Q: What does r²SCAN give for an O atom (bonded to 2 In and 1 Zn; 2.82 Å from the defect) at an O vacancy holding two H (charge +2; as one H on metal and a hydroxyl; the missing O was bonded to 1 In, 1 Ga and 1 Zn; nearest metals Ga at 1.6 Å, Zn at 2.0 Å, Zn at 3.0 Å, In at 3.0 Å and In at 3.6 Å) in a-InGaZnO$_{4}$ at a low density of 5.24 g/cm³ (remark: such values missed their lab check; a learned potential made the glass; the sign means little, as η is near 1)?
A: The ¹⁷O quadrupolar coupling constant C_Q is 5.59 MHz and the quadrupolar asymmetry is 0.93.